DFT results

Q: What does r2SCAN meta-GGA give for SrAgO₂ (P4/mmm)?
A: The total magnetic moment per atom is 0.00 μB/atom.

Task: estimate the r2SCAN meta-GGA result for BOF (Pca2₁).
Answer: total magnetic moment per atom 0.00 μB/atom

Task: estimate the r²SCAN+D3 result for NaOH (Pbcm).
Answer: total magnetic moment per atom 0.00 μB/atom

Task: estimate the HSE06 hybrid DFT result for Cd₃Hf₂O₇ (Cmc2₁).
Answer: total magnetic moment per atom 0.00 μB/atom

Q: What does r2SCAN meta-GGA give for Pt6CuBe (Fm-3m)?
A: The total magnetic moment per atom is 0.00 μB/atom.

Q: What does r²SCAN+rVV10 give for H₃PO₂ (Cmc2₁)?
A: The total magnetic moment per atom is 0.00 μB/atom.

Q: What does DFT (PBE) give for Sc₈Mg₅Al₇ (R3̄m)?
A: The total magnetic moment per atom is 0.00 μB/atom.

Task: estimate the r2SCAN meta-GGA result for Ca2RuTcO6 (P21/c).
Answer: total magnetic moment per atom 0.00 μB/atom

Q: What does r²SCAN+rVV10 give for NaLi(HSO₄)₂ (P1)?
A: The total magnetic moment per atom is 0.00 μB/atom.

Q: What does HSEsol give for vacancy-ordered double perovskite Cs₂TiBr₆?
A: The total magnetic moment per atom is 0.00 μB/atom.

Q: What does r²SCAN+rVV10 give for K₅NaP₂ (P6̄m2)?
A: The total magnetic moment per atom is 0.00 μB/atom.

Task: estimate the r²SCANh result for InSbO₄ (P2₁2₁2).
Answer: total magnetic moment per atom 0.00 μB/atom

Q: What does r²SCAN+U give for La₂NiInO₆ (P1̄)?
A: The total magnetic moment per atom is 0.10 μB/atom.

Task: estimate the DFT (PBE) result for Nb₉C₈S₂ (P3̄m1).
Answer: total magnetic moment per atom 0.00 μB/atom

Q: What does HSE06 hybrid DFT give for LiBC (F4̄3m)?
A: The total magnetic moment per atom is 0.00 μB/atom.

Task: estimate the r2SCAN meta-GGA result for Pd2BeAl (Fm-3m).
Answer: total magnetic moment per atom 0.00 μB/atom